First-principles data

| Compound | Symmetry | System | Theory | Remark | Result |
|---|---|---|---|---|---|
| bare Ru(0001) | - | band of the rock of CH3 bonded to N (mixed with the antisymmetric N-C stretch of CH3 bonded to N; the 3rd highest in wavenumber of 3 such; 2 modes per cell) at the reacting site after the step SiMe3* → SiMe2* + Me* (earlier: SiMe3(NMe2) dissociates at its bond to NMe2), 1.0 nm² cell | r2SCAN+rVV10 | such values missed their lab check in r2SCAN+rVV10; the product may have lower forms | intensity-weighted mean harmonic frequency 1053 cm-1; ν̃_harm with H replaced by ²H 817 cm-1 |
| alpha-quartz GeO2 | P3_121 | v(O)-H(i), charge -1, C2 symmetry, local vibrational mode: the highest of 4, mainly a stretch of O-H | DFT-r2SCAN | the structure may be metastable in r2SCAN | harm. freq. 3681 cm-1; wavenumber ν̃ in the harmonic approximation for ²H on the defect's H site 2677 cm-1; ω_harm (¹⁶O→¹⁸O, one O at 0.97 Å from defect H) 3669 cm-1 |
| a-InGaZnO4 surface at a coverage of 6.9 OH/nm² | - | band of the wag of SiH2 bonded to N and O (mixed with the scissor of SiH2 bonded to N and O; one mode per cell) at the reacting site before the step O-SiH2(NEt2)* + H2O → O-SiH2(OH)* + HNEt2 (earlier: SiH2(NEt2)2 binds at O-H and loses NEt2 as HNEt2), supercell cross-section 1.2 nm² | DFT-PBEsol | such values missed their lab check in r2SCAN+rVV10; one small patch, and a learned potential made the glass | harm. freq. 909 cm-1 |
| α-cristobalite SiO2(101) with 4.9 single silanols per nm² | - | band of the Si-O stretch of O bonded to Hf and Si (mixed with the Hf-O stretch of O bonded to Hf and Si; one mode per cell) at the reacting site before the step O-HfI3* + H2S → O-HfI2(SH)* + HI (earlier: HfI4 binds at O-H and loses I as HI), 1.6 nm² cell | DFT-PBEsol | such values missed their lab check in r2SCAN+rVV10 | harm. freq. 995 cm-1 |
| hydroxylated α-Al2O3(0001) with a bridging OH density of 15.3 nm⁻² | - | band of the Si-O stretch of O bonded to two Al and Si (mixed with the bend of OH bonded to two Al; skeletal bend at Si bonded to three C and O; one mode per cell) at the reacting site before the step O-SiMe3* + TiCl4 → O-TiCl3* + SiMe3Cl (earlier: SiMe3(NMe2) binds at O-H and loses NMe2 as HNMe2), supercell cross-section 1.4 nm² | DFT-PBEsol | such values missed their lab check in r2SCAN+rVV10 | harm. freq. 902 cm-1 |
| bare Mo(110) surface | - | band of the Mo-O stretch of O bonded to C and three Mo (the higher in wavenumber of 2 such; one mode per cell) at the reacting site before the step OMe* → O* + CH3* (earlier: OMe is adsorbed alone), supercell cross-section 1.1 nm² | DFT-PBEsol | such values missed their lab check in r2SCAN+rVV10 | harm. freq. 388 cm-1 |
| H-covered Si(001)-2×1 | - | band of the Si-B stretch of BH2 bonded to two Si (the lower in wavenumber of 2 such; one mode per cell) at the reacting site after the step BH3(g) + H* → BH2* + H2(g) (at a surface Si atom), 2.4 nm² cell | r2SCAN+rVV10 | other bonds also changed, which the equation doesn't show; the product may have lower forms | harm. freq. 474 cm-1; ν̃_harm with H replaced by ²H 452 cm-1 |
| (0001) surface of β-Si3N4 bearing 6.0 NH2 and 6.0 NH per square nanometer | - | band of the bend of NH bonded to two Si (the higher in wavenumber of 2 such; 3 modes per cell) at the reacting site before the step N-H* + HfI4 → N-HfI3* + HI, supercell cross-section 1.5 nm² | rev-vdW-DF2 | such values missed their lab check in r2SCAN+rVV10 | intensity-weighted mean harmonic frequency 1194 cm-1 |
| zinc-blende GaP | F-43m | N on P's site next to Si on Ga's site, charge -1, Cs symmetry, local vibrational mode: the 4th highest of 8, in a phonon gap | DFT-r2SCAN | its lab check passed, but had no case like this | harm. freq. 317 cm-1; harmonic vibrational frequency with silicon-30 substituted for the defect's silicon-28 atom 315 cm-1 |
| monoclinic HfO2 | P2_1/c | La(Hf)-H(i), charge 0, C1 symmetry, local vibrational mode: the highest of 2, mainly a stretch of O-H | HSE06 at r2SCAN's lattice | - | harm. freq. 3622 cm-1 |
| iridium(111) carrying a quarter monolayer of oxygen in fcc hollows, (2×2) | - | band of the Pt-C stretch of CH3 bonded to Pt (2 modes per cell) at the reacting site after the step Pt(MeCp)Me3 → C9H15Pt* + H* (Pt(MeCp)Me3 dissociates at a C-H bond of the ring's methyl), supercell cross-section 1.0 nm² | rev-vdW-DF2 | such values missed their lab check in r2SCAN+rVV10; the product may have lower forms | intensity-weighted mean harmonic frequency 554 cm-1 |
| saturated AlN(10-10) with one Al–NH2 bond per topmost Al and one N–H bond per topmost N | - | band of the symmetric N-H stretch of weakly hydrogen-bonded NH2 bonded to Al (2 modes per cell) at the reacting site before the step N-H* + N-Hf(NH2)3* → (N)2Hf(NH2)2* + NH3 (earlier: HfCl4 binds at N-H and loses Cl as HCl, then NH3 replaces the grafted group's Cl with NH2, releasing HCl (three times)), supercell cross-section 0.9 nm² | r2SCAN+rVV10 | - | intensity-weighted mean harmonic frequency 3460 cm-1; ν̃_harm with H replaced by ²H 2507 cm-1 |
| 4H-SiC | P63mc | As on Si's site next to interstitial N, 4H polytype, charge +1, C1 symmetry, local vibrational mode: the 2nd highest of 4 | DFT-r2SCAN | - | harm. freq. 1017 cm-1; ν̃_harm (¹⁴N → ¹⁵N at the defect's N) 991 cm-1 |
| clean Si0.75Ge0.25(001)-2×1 | - | band of the Si-Si stretch of SiH bonded to two Cl and Si (mixed with the symmetric Si-Cl stretch of Cl bonded to Si; motion of the slab's own bonds; one mode per cell) at the reacting site after the step SiH2Cl2(g) → SiHCl2* + H* (at the two atoms of one dimer (bare Si and bare Si)), supercell cross-section 2.4 nm² | rev-vdW-DF2 | the product may have lower forms | harm. freq. 430 cm-1 |
| zinc blende SiGe | - | P(Ge)-O(i), an ordered alloy, charge +1, Cs symmetry, local vibrational mode: the 3rd highest of 7, mainly a stretch of Si-P | HSE06 at r2SCAN's lattice | - | harmonic wavenumber for a supercell of 64 lattice sites with single-k-point sampling 464 cm-1 |
| bare W(110) surface | - | band of the antisymmetric W-O stretch of O bonded to Mo and three W (one mode per cell) at the reacting site after the step MoO2Cl* → MoO2* + Cl* (earlier: MoO2Cl2 dissociates at its bond to Cl), supercell cross-section 1.1 nm² | rev-vdW-DF2 | such values missed their lab check in r2SCAN+rVV10; other bonds also changed, which the equation doesn't show; the product may have lower forms | harm. freq. 327 cm-1 |
| zinc-blende ZnS(110) slab bearing two intact H2S, one SH and one H for every three surface Zn atoms | - | band of the Si-S stretch of SH bonded to Si and Zn (one mode per cell) at the reacting site after the step S-H* + SiMe3(NMe2) → S-SiMe3* + HNMe2, supercell cross-section 1.2 nm² | DFT-PBEsol | the product may have lower forms | harm. freq. 412 cm-1 |
| zinc blende InP | F-43m | Si(In)-v(In), charge -1, C1 symmetry, local vibrational mode: the 3rd highest of 7 | PBEsol at r2SCAN's lattice | - | harmonic wavenumber for a supercell of 64 lattice sites with single-k-point sampling 382 cm-1 |
| diamond (C) | - | C(i)-C(i), charge 0, C1 symmetry, local vibrational mode: the highest of 5 found about its light atoms | RPBE at r2SCAN's lattice | the defect has a further local mode, which wasn't calculated | harm. freq. 1963 cm-1 |
| cubic GaAs | - | Ga(As)-N(As), charge -2, Cs symmetry, local vibrational mode: the highest of 3 | DFT-r2SCAN | - | harm. freq. 482 cm-1; harmonic wavenumber for a supercell of 64 lattice sites with single-k-point sampling 488 cm-1; ν̃_harm (¹⁴N → ¹⁵N at the defect's N) 466 cm-1 |
| bare GaN(10-10) | - | band of the torsion of CH3 bonded to N (one mode per cell) at the reacting site after the step Hf(NMe2)4 → Hf(NMe2)3* + NMe2*, 1.0 nm² cell | rev-vdW-DF2 | the product may have lower forms | harm. freq. 373 cm-1 |
| cubic Y2O3 | Ia-3 | N(O)-Si(Y), charge -2, C1 symmetry, local vibrational mode: the highest of 3, mainly a stretch of Si-N | RPBE at r2SCAN's lattice | its lab check passed, but had no case like this | harm. freq. 854 cm-1 |